Task: estimate the r²SCAN result for migration of the C interstitial in TaN [#189] (C substitutional on a N site by kick-out in the ground state, highest saddle of [001] migration, C coordinated by 1 N, host N atoms off their lattice sites).
Answer: lowest of the three local vibrational mode energies of C (host atoms fixed) 76 meV, C LVM energy (middle of 3 modes, fixed host) 84 meV and vibrational quantum hν of C in a rigid host (stiffest of three modes) 129 meV